## Be3Zn3S4Se2 (Cm), +1% uniaxial strain along [001]
PBE results
electron effective mass m*: 0.22 m0

## KNaSeO4 (P-3m1)
PBEsol results
electron effective mass m*: 0.53 m0

## Cd2Zn2S3Se (P3m1)
r²SCAN+rVV10 results
electron effective mass m*: 0.16 m0

## YScInN3 (Cmmm)
PBE results
electron effective mass m*: 0.12 m0

## MoSeTe, sheet
r2SCAN results
electron effective mass m*: 0.59 m0

## CaHCl, two-dimensional crystal
r²SCAN+D3(BJ)-ATM+SOC results
electron effective mass m*: 0.62 m0

## CsLi3S2 (P-3m1)
PBE+U results
electron effective mass m*: 0.44 m0

## GeSi2O6 (C2), uniaxial [100] strain of -1%
PBEsol results
electron effective mass m*: 0.53 m0

## PbSrHf2O6 (Pmm2), +0.75% shear strain between [010] and [100]
PBE results
remark: doubtful
electron effective mass m*: 1.07 m0

## PbTe (P63/mmc)
PBEsol results
remark: doubtful
electron effective mass m*: 0.15 m0
measured: PbTe (halite, Fm-3m): electron mass = 0.21 m_e (density-of-states)

## marcasite-type RuAs2, (001) biaxial strain, ε = +3%
WC results
electron effective mass m*: 0.70 m0

## NaHNb2O6 (R3)
AM05 results
electron effective mass m*: 1.03 m0